Calculations on Cu1 Hg1 Na1 S4 Si1 [I-4, #82] with GGA-PBEsol yield a lowest optical phonon at the zone centre (negative if imaginary) of 43.42 cm⁻¹.